DFT results

Compound & Method & Remark & Surface migration energy by the hopping mechanism, second easiest direction [eV] \\
\hline
Na/InAs(110) (single adatom, bare surface) & r²SCAN+rVV10 & this method missed its lab check on barriers & 0.613 \\